DFT results

Within r2SCAN meta-GGA, tetragonal ZrTiAl₂ (#123) is found to have a maximum ρλ over the transport axes of 17.5 ×10⁻¹⁶ Ω m².

Within r2SCAN meta-GGA, rhombohedral V₃C₂ (#167) is found to have a DOS at E_F of 0.71 per eV per atom.

Within r2SCAN meta-GGA, Na3IrO4 (Cmmm) is found to have a mean Bader charge on sodium atoms of 0.87 e, a mean Bader charge on iridium atoms of 1.91 e and a mean Bader charge on oxygen atoms of -1.13 e.

tetragonal LaIrInGa₄ (#123) was studied in r2SCAN meta-GGA, where its reflection dip wavelength λ_dip equals 520 nm and its reflectivity at the dip wavelength equals 46 %.

Within r2SCAN meta-GGA, orthorhombic Zr₃Ru (#71) is found to have a Bader volume averaged over Zr sites of 18.0 Å3 and a Bader volume averaged over Ru sites of 26.3 Å3.

Within r2SCAN meta-GGA, hexagonal Zr₆NiZn₂ (#189) is found to have a minimum Zr–Ni interatomic distance of 2.60 Å and a minimum Zr–Zn interatomic distance of 2.92 Å.

tetragonal Sr₂NiPt₃Sb₄ (#115) was studied in r2SCAN meta-GGA, where its antimony 5p occupation number per atom equals 3.7 and its DOS-weighted average of E − E_F over occupied Sb 5p states equals -3.79 eV.

rhombohedral Sc₂GaVO₆ (#146) was studied in r²SCAN+U, where its largest spin magnetic moment in an atom-centered sphere equals 1.51 μ_B.